With r2SCAN, we obtain for tetragonal RhIn3 (P42/mnm) a V/N of 22.2 Å³/atom.

With r2SCAN, we obtain for a disordered solid solution of FexPb1−xPt3 (x = 0.25) (Pm-3m) an alloy mixing energy E_mix of 13.2 meV atom⁻¹, an interaction parameter Ω of 0.282 eV per shared site, a D_calc of 18.89 g/cc and a V/V_Vegard − 1 of 0.5 %.

Calculations on the (11-20) surface of Ba4HfO6 (R-3c) (ending in 2 Ba over 2 O, from the bulk band edges) with HSE06 yield an EA of -0.35 eV.

With r2SCAN, we obtain for the (100) surface of Y3Cu4Ge4 (Immm) (ending in Y3Cu4Ge4 over Y3Cu4Ge4) a mean in-plane tensile surface stress of 1.5 N/m.